Simulation summary

| compound | theory | long-time d-shell moment in the paramagnet (maximum over sites) [Bohr magnetons] | highest instantaneous on-site magnetic moment of the d electrons [Bohr magnetons] | quasi-particle mass in units of the bare band mass |
|---|---|---|---|---|
| A15 Nb₃Ge | PBEsol+DMFT | 0.153 | 1.724 | 1.121 |